AlMe3 adsorbed on bare Si0.5Ge0.5(100), with buckled dimers (p(2×2)), coverage 0.82 per nm², reacted: split into AlC2H6 (on Ge and Si) and CH3 (on Si), 1 Al-C bond opened by HSE06-D3//r2SCAN+rVV10 (remark: the same calculation in r2SCAN+rVV10 missed its lab check; one random arrangement of the alloy) → reactive adsorption energy (against half a free Al2Me6 molecule) -2.01 eV
AlMe3 adsorbed on fluorinated rutile SnO2(110), with 4.7 terminal F and 4.7 bridging F per nm², coverage 0.78 per nm², reacted: its Al on 2 F, rearranged, and in the adsorbate 1 Al-C bond opened and 1 C-C bond formed by rev-vdW-DF2//r2SCAN+rVV10 (remark: not checked against measurements; electrons probably enter the slab's conduction band, so it's sensitive to the cell and method; depends on the slab's thickness) → reactive adsorption energy (against half a free Al2Me6 molecule) -3.93 eV